{"compound": "Al6 Cu1 Ge2", "space_group": "#189", "method": "r2SCAN", "volume [Å³/atom]": 16}
{"compound": "Cu3 I1 Te3 Ti1", "space_group": "#160", "method": "r²SCAN+rVV10", "density [g/cm³]": 5.95, "energy above competing phases [meV/atom]": 16, "cohesive energy [eV/atom]": 3.69}